DFT results

Sr₂TeCl₂ (P3̄m1, #164) | GGA-PBEsol | electron effective mass: 0.50 electron masses